Simulation summary

MoTi3N2 in C2/m, No. 12, (100)-oriented surface, 4.2 Å film | HSE06 | calculated band gap E_g 0.0 eV
GaIn3P2Sb2 in Amm2, No. 38 | HSE06 | calculated band gap E_g 0.3 eV
Ag3Au in C2/m, No. 12 | LDA | calculated band gap E_g 0.0 eV
AlPt5 in C2/m, No. 12, (100)-oriented surface, 22.9 Å film | r²SCAN+SOC | calculated band gap E_g 0.0 eV
MgSO4 in I41/amd, (110) surface, 9.3 Å film | HISS | calculated band gap E_g 8.2 eV
Al4Fe3Mn2 in P-3m1, No. 164, (10-10)-oriented surface, 14.1 Å film | LDA | calculated band gap E_g 0.0 eV
Cu2PS4 in I-42m, (101) surface, 13.8 Å film | r2SCAN | calculated band gap E_g 0.0 eV
Al4NiYGe2 in R-3m, No. 166, (11-20)-oriented surface, 10.2 Å film | r2SCAN | calculated band gap E_g 0.0 eV
beta-HCoO2, (11-20)-oriented surface, 11.4 Å film | HISS | calculated band gap E_g 3.5 eV
Rh4RuHf5, (110) surface slab, about 9 Å thick, with Co for the outermost Rh | HISS | calculated band gap E_g 0.0 eV
LuY3LaP5 in Cm, No. 8 | SCAN | calculated band gap E_g 0.0 eV
Ga4V2Ca in I4/mmm, No. 139, (101)-oriented surface, 8.1 Å film | r²SCAN+SOC | calculated band gap E_g 0.0 eV
Mg6Si2N in Fm-3m, No. 225, (111)-oriented surface, 4.9 Å film | PBEsol | calculated band gap E_g 0.0 eV
Al3AgTi2 in P3m1, No. 156, (11-20)-oriented surface, 5.8 Å film | HSE12s | calculated band gap E_g 0.0 eV
Pt4NiAg in P4/mmm, (110) surface, 7.8 Å film | HSE06 | calculated band gap E_g 0.0 eV
Pt3CoSe8 in R-3m, No. 166, 2D slab, 2 layers | HISS | calculated band gap E_g 0.0 eV